| Crystal | Symmetry | Case | Theory | Remark | Excess energy with respect to bulk at 0 K [eV/atom] | Effective surface energy γ_eff at 0 K (excess energy per nominal area) [J m-2] |
|---|---|---|---|---|---|---|
| Ir | Fm-3m | isolated 0.44 nm thick (111) slab, number of atomic layers N = 2 | RPBE on rescaled r2SCAN geometries | not checked against measurements | 0.859 | 2.10 |